DFT results

Crystal; Case; Theory; Remark; Lower limit of log10 of the uptake rate on Ru(0001) over that on HfO2 (150 °C); Lower limit of log10 of the uptake rate on Ru(0001) over that on HfO2 (250 °C); Lower limit of log10 of the uptake rate on Ru(0001) over that on HfO2 (350 °C); Upper limit of log10 of the uptake rate on Ru(0001) over that on HfO2 (150 °C); Upper limit of log10 of the uptake rate on Ru(0001) over that on HfO2 (250 °C); Upper limit of log10 of the uptake rate on Ru(0001) over that on HfO2 (350 °C)
bare Ru(0001) surface relative to amorphous HfO2 with 6.7 OH nm⁻²; "initial uptake of tricarbonyl(trimethylenemethane)ruthenium after the inhibitor butanal (100 Pa; a layer with a one-molecule gap in each cell wherever it stays), precursor at 10 Pa"; transition-state theory on rev-vdW-DF2//r²SCAN+rVV10 (no better than guessing on published processes); "this method missed its lab check on sticking probabilities; first steps on ideal surfaces, not a film's selectivity; one patch of a glass that a learned potential made; the limits are for a further step that takes 1 s or no time; this approach missed its lab check on selectivity; uptake on HfO2 is rough; uptake on Ru(0001) is rough"; 8.5; 7.3; 6.4; 11.0; 9.7; 8.2